Q: What does PBEsol on HSE06 geometries give for an In–vacancy defect pair (In_Ga–V_O) in β-Ga₂O₃ (charge +1, spin 1/2, on the Ga site with 4 O at a mean 1.84 Å and the O site with 3 Ga at a mean 1.91 Å, about Cs symmetry, nucleus: Ga with 4 O at 1.82 to 1.92 Å, 5.6 Å from the atom with the most spin) (remark: this charge is never the stable one; the isotropic part lacks core polarization)?
A: The isotropic ⁶⁹Ga hyperfine coupling a is 46.0 MHz and the axial ⁶⁹Ga hyperfine coupling b (A∥ = a + 2b) is 0.90 MHz.

Q: What does RPBE//rev-vdW-DF2 give for H loss from adsorbed N(CH₃)₂ to give CH₃NCH₂* and H* on the Co/Si termination of CoSi(100) in the presence of preadsorbed Si (12.8 atoms nm⁻²) (1.17 nm² cell) (remark: the surface itself rearranges; the barrier may be too high, as the path starts above the reactants' lowest state)?
A: The reverse activation barrier from the separately adsorbed products is 1.32 eV.

Q: What does G0W0@ωB97X-D3(BJ)//ωB97X-D3(BJ) give for gaseous SeOBr (name: bromooxoselenium) (remark: not checked against measurements)?
A: The binding energy of occupied level 1 (counted from the highest, with levels of like energy grouped) is 9.5 eV, the binding energy of occupied level 2 (counted from the highest, with levels of like energy grouped) is 11.1 eV, the binding energy of occupied level 3 (counted from the highest, with levels of like energy grouped) is 11.1 eV, the binding energy of occupied level 4 (counted from the highest, with levels of like energy grouped) is 11.3 eV, the binding energy of occupied level 5 (counted from the highest, with levels of like energy grouped) is 11.4 eV and the binding energy of occupied level 6 (counted from the highest, with levels of like energy grouped) is 11.8 eV.

Q: What does r²SCAN+rVV10 give for the band of the antisymmetric deformation of CH3 bonded to C (4 modes per cell) at the reacting site after the step O-H* + Hf(MeCp)2Me(OMe) → O-Hf(MeCp)2Me* + MeOH on (101) surface of α-cristobalite SiO₂ with 4.9 Q³ silanols/nm² (1.6 nm² cell) (remark: such values missed their lab check in r2SCAN+rVV10; the product may have lower forms)?
A: The harmonic wavenumber of the band's lowest mode is 1469 cm-1 and the harmonic wavenumber of the band's highest mode is 1503 cm-1.

Task: estimate the DD-r²SCAN result for B on Al's site next to Zr on Al's site in wurtzite AlN (P63mc) (in its lowest form at each charge) (remark: its two charges lie on unlike sites or axes; not checked against measurements).
Answer: transition level above valence band (0/-1) 5.51 eV, pressure coefficient of the transition level's height above the valence band (0/-1) 35 meV/GPa and pressure coefficient of the transition level's depth below the conduction band (0/-1) 8 meV/GPa

Q: What does r²SCAN+rVV10 give for OH-covered am-Al₂O₃ in a rearranged geometry, with 3.6 × 10¹⁴ OH/cm² replaced by Cl (1.11 nm² cell) (remark: a rebuilt layer, which a real surface needn't reach; from a provisional projection; one patch of a glass that a learned potential made)?
A: The mean Cl-Al ICOHP (added Cl bonded to 1 Al) is -7.23 eV.

Task: estimate the detailed balance with unit sticking on optB88-vdW//rev-vdW-DF2 result for CHCCHCHCCH adsorbed on Rh(100) (remark: the same calculation in rev-vdW-DF2 missed its lab check on binding energies).
Answer: log10 of the desorption rate constant in s⁻¹ (200 °C) -46.2, log10 of the desorption rate constant in s⁻¹ (300 °C) -34.5 and log10 of the desorption rate constant in s⁻¹ (400 °C) -26.3

Task: estimate the r2SCAN result for Ta in an interstitial position in MgZnO₂ (Pmc2₁) (an ordered alloy) (remark: this charge state isn't settled).
Answer: distance from the Ta atom to its nearest neighbour, O (charge +5) 1.99 Å, distance from the Ta atom to its nearest neighbour, O (charge +4) 1.99 Å, distance from the Ta atom to its nearest neighbour, O (charge +3) 1.83 Å and distance from the Ta atom to its nearest neighbour, O (charge +1) 1.95 Å

Task: estimate the r²SCAN-D4/SMD//B3LYP-D4 result for the attack by the O atom of aqueous NH₂OH on SiO₂ (modeled by the SiF₃-OSiH₃ cluster) with rupture of the Si–O bond (3 further explicit waters, etchant at 1 mol/L, associative path) (remark: this method missed its lab check).
Answer: Gibbs energy of the reactant complex relative to the separated reactants (25 °C) 21.3 kJ/mol, Gibbs energy of the first transition state relative to the separated reactants (Si-O forms, 25 °C) 23.5 kJ/mol, Gibbs energy of the first intermediate relative to the separated reactants (adduct, 25 °C) 12.9 kJ/mol, Gibbs energy of the second transition state relative to the separated reactants (H transfer, 25 °C) 15.5 kJ/mol, Gibbs energy of the second intermediate relative to the separated reactants (adduct, 25 °C) -22.4 kJ/mol and Gibbs energy of the third transition state relative to the separated reactants (Si-O forms, 25 °C) -6.0 kJ/mol

Task: estimate the r²SCAN with HSE06 band edges + a polaron self-interaction correction result for Ba replacing Al in GaAl₇N₈ (Cm) (an ordered alloy, on the 2a site with 4 N neighbours at a mean 1.90 Å) (remark: the host's gap may be too narrow; this method missed its lab check).
Answer: transition level above valence band (0/-1) 1.89 eV and transition level below conduction band (0/-1) 3.34 eV

Task: estimate the RPBE result for an isolated Mn adatom on the bare RuAl(110) surface (remark: the same calculation in r2SCAN+rVV10 missed its lab check on barriers).
Answer: hopping diffusion barrier in the easiest direction 0.609 eV

Task: estimate the PBEsol result for the band of the symmetric Hf-N stretch of N bonded to two C and Hf (mixed with the rock of CH3 bonded to N; symmetric N-C stretch of CH3 bonded to N; one mode per cell) at the reacting site after the step Hf(NMe2)4 → Hf(NMe2)3* + NMe2* on p(2×2) buckled-dimer reconstruction of clean Ge(100) (1.3 nm² cell) (remark: another conformer than in r2SCAN+rVV10; the product may have lower forms).
Answer: mean length of the stretching bonds 2.000 Å

Q: What does LAK on r²SCAN geometries give for an O atom (bonded to 2 Ga; 2.83 Å from the defect) at an O vacancy holding one H (charge +1; as H on metal; the missing O was bonded to 1 In and 2 Ga; nearest metals Ga at 1.6 Å, Ga at 2.0 Å, In at 2.5 Å, Ga at 3.3 Å and Ga at 3.6 Å) in amorphous indium gallium oxide with an atomic In:Ga ratio of 1:5 (remark: such values missed their lab check; a learned potential made the glass)?
A: The quadrupole coupling C_Q of ¹⁷O is -5.00 MHz.

Task: estimate the DD-PBE0 result for F occupying the oxygen site in amorphous 2:3:1 In-Ga-Zn oxide (mean over sites, Fermi level at the conduction band minimum, against ½F2 and ½O2) (remark: a learned potential made the glass; not checked against measurements).
Answer: formation energy (charge +1) -0.31 eV

Q: What does r²SCAN+rVV10 give for anatase TiO2 with 1 In for Ti and 1 P for Ti in 16 formula units (lowest arrangement found, stress-free, space group Pm, the ideal anatase cell's axes a ≤ b) (remark: not checked against measurements; includes local shifts around the defects)?
A: The mean polar displacement of Ti along a is 0.000 Å, the mean polar displacement of Ti along b is 0.010 Å and the mean polar displacement of Ti along c is 0.008 Å.

Task: estimate the rev-vdW-DF2 result for HCOOH adsorbed on the (111) surface of iridium precovered with 1.9 hfac per nm² (1.61 nm² cell, hfac: hexafluoroacetylacetonate) (remark: this method missed its lab check on clean surfaces).
Answer: adsorption energy (negative if bound) -0.75 eV

Task: estimate the r²SCAN+rVV10//rev-vdW-DF2 result for SiHF₂ on Si-terminated Mo₅Si₃(110) (remark: the same calculation in rev-vdW-DF2 missed its lab check).
Answer: formation energy (against HF(g), SiH4(g) and H2(g)) -4.05 eV

Q: What does r²SCAN + T-matrix and Boltzmann transport give for Fe on C's site in 3C-SiC (F-43m) (charge +3, 3 unpaired electrons, Fe relaxed off the site, like an interstitial beside a vacancy, no free-carrier scattering, 1e20 defects/cm³) (remark: this method missed its lab check on dopants that give free carriers; leaves out scattering by the defect's spin or reorientation; may not be converged in the phonon mesh)?
A: The lattice thermal conductivity at 300 K (with only the defect's mass change) is 276 W/(m K).

Q: What does r²SCAN+rVV10 give for a Zn atom (bonded to 2 C, and to 2 O of the surface) of intact adsorbed ZnEt2 on bare monoclinic HfO2(001) (coverage 0.95 per nm²) (remark: the surface is metastable, as it has a lower form)?
A: The shortest bond length Zn-C is 2.00 Å, the longest bond length Zn-C is 2.14 Å, the shortest bond length Zn-O (to the surface) is 2.04 Å, the longest bond length Zn-O (to the surface) is 2.05 Å and the height above the adsorbate-free surface's top heavy atom is 0.9 Å.

Q: What does HSE06-D3(BJ)//r²SCAN+rVV10 give for the etch step *Zn + *SH + HCl(g) → *Zn-Cl + H2S(g) (HCl turning SH into H2S) on ZB ZnS(110) with H₂S at one per top Zn site, one in three dissociated to SH and H (1.22 nm² cell) (remark: not checked against measurements; the reference surface relaxed to a lower form)?
A: The adsorption energy before reaction (negative if bound) is -0.37 eV, the reaction energy (from the separated reactants to the separated products) is -0.33 eV and the reaction energy (from the separated reactants to the separated products, at the best site found) is -0.35 eV.

Task: estimate the LAK on r²SCAN geometries result for a Zn atom (neighbours O at 1.84, 1.87 and 1.92 Å; nearest metal Zn at 2.98 Å; 2.12 Å from the defect) at an O vacancy (charge +2; the missing O was bonded to 4 Zn; nearest metals Zn at 1.9 Å, Zn at 2.1 Å, Zn at 2.4 Å, Zn at 3.0 Å and Zn at 3.3 Å) in amorphous gallium zinc oxide with an atomic Ga:Zn ratio of 1:2 (remark: such values missed their lab check; a learned potential made the glass).
Answer: quadrupole coupling C_Q of ⁶⁷Zn 56.1 MHz and field-gradient asymmetry η 0.46

Task: estimate the rev-vdW-DF2 result for the sublimation 1/2 Bi2(Et)4(s) → BiC4H10(g) (molecular crystal, space group P21/c, 2 formula units per primitive cell) (remark: this method missed its lab check on differences between like compounds; this functional's sublimation energies depend on the pseudopotentials).
Answer: static sublimation energy (no vibrations) 139.5 kJ/mol and sublimation enthalpy at 298 K 134.8 kJ/mol

Q: What does ωB97M-V//r²SCAN+rVV10 give for the ligand transfer F* + SiCl4 → Cl* + SiFCl3, which hands Cl to a top In atom (originally bonded to 6 F) on (01-12) InF₃ (1.17 nm² cell) (remark: not checked against measurements)?
A: The energy of the most strongly bound state found (relative to the separated reactants) is -1.28 eV and the reaction energy (from the most strongly bound state found to the separated products) is 0.43 eV.

Task: estimate the r2SCAN result for InN (P63mc) (wurtzite structure, in tension along [0001], other stresses relaxed).
Answer: strain energy (at 15% tensile strain) 193.6 meV/atom, strain energy (at 16.3% tensile strain) 224.6 meV/atom, strain energy (at 16.9% tensile strain) 238.3 meV/atom, strain energy (at 17.5% tensile strain) 251.4 meV/atom, strain energy (at 18.1% tensile strain) 265.5 meV/atom and strain energy (at 18.8% tensile strain) 279.6 meV/atom

Task: estimate the harmonic transition-state theory on RPBE//rev-vdW-DF2 result for Al(CH₃CH(CH₂)CH₃)2Cl(ad) → Al(CH₃CH(CH₂)CH₃)2(ad) + Cl(ad) on NiAl(100) (Al-terminated).
Answer: log10 of the forward rate constant in s⁻¹ (200 °C) 11.4, log10 of the forward rate constant in s⁻¹ (300 °C) 11.7, log10 of the forward rate constant in s⁻¹ (400 °C) 11.9, log10 of the backward rate constant in s⁻¹ (300 °C, per site at unit coverages) 8.7 and log10 of the reaction probability per collision from the gas (300 °C) -0.6

Task: estimate the binary-encounter-Bethe (BEB) theory on G0W0 levels//ωB97X-D3(BJ) result for gaseous PH(NHMe)2 (name: bis(methylamino)phosphine) (remark: this method missed its lab check).
Answer: peak total electron-impact ionization cross section 15.6 Å²

Q: What does r2SCAN give for P replacing N in beta-Si₃N₄ (6h N site, charge -2, P relaxed off the site)?
A: The on-site force constant of P (softest direction) is 6.1 eV/Å², the on-site force constant of P (intermediate direction) is 24.7 eV/Å² and the on-site force constant of P (stiffest direction) is 32.8 eV/Å².

Task: estimate the ωB97M-V/SMD//B3LYP-D4 result for the aqueous AlCl₂(H₂O)-NHAl(OH)₂(H₂O) + HF reaction (Al–N cleavage, AlN cluster model) (3 further explicit waters, etchant at 1 mol/L, a path on which the metal first binds the new group) (remark: this method missed its lab check; the metal has fewer neighbors than in many solids, so may react far more easily than its film; the metal may hold too few waters; ωB97M-V's barriers on metals are below measured ones; forms with a further bridge, which can be much lower, were left out).
Answer: Gibbs energy barrier at 25 °C (largest rise from the reactants or any minimum reached first) 63.4 kJ/mol and log10 of the Eyring rate per bond in s⁻¹ (25 °C, 1 mol/L of etchant) 1.7

Task: estimate the CCSD(T)//ωB97X-D3(BJ) result for the gas-phase ion-pair formation e⁻ + SiMe3(StBu) → SiMe2(StBu)⁺ + CH3⁻ + e⁻ (remark: not checked against measurements).
Answer: thermochemical threshold energy at 0 K 9.64 eV

Task: estimate the r2SCAN result for the Ni_Cu-N_i pair in Cu (Fm-3m) (108-site supercell) (remark: not checked against measurements).
Answer: binding energy (of the most stable configuration found, positive if they attract) 0.365 eV

Q: What does ωB97M-V/SMD//B3LYP-D4 give for the process HOCl + Ge(OH)(SiH₃)₃ → HCl + Ge(OH)(SiH₃)₂(OSiH₃) in the aqueous phase (undissociated molecules at 1 mol/L in pure water, no explicit solvent) (remark: checked against only a few measurements)?
A: The Gibbs energy of reaction at 25 °C is -355.9 kJ/mol and the electronic energy of reaction is -360.9 kJ/mol.

Task: estimate the r²SCAN+rVV10//rev-vdW-DF2 result for the reaction Ni(CH2CHCH2)(Cp)* → Ni(CH2CCH2)(Cp)* + H* on Si-terminated NiSi2(111) precovered with 5.2 I per nm² (1.15 nm² cell) (remark: the same calculation in rev-vdW-DF2 missed its lab check on clean surfaces' barriers; it binds differently on the clean surface; the clean surface's value is doubtful).
Answer: energy of the transition state less that on the clean surface, both relative to the gas 0.71 eV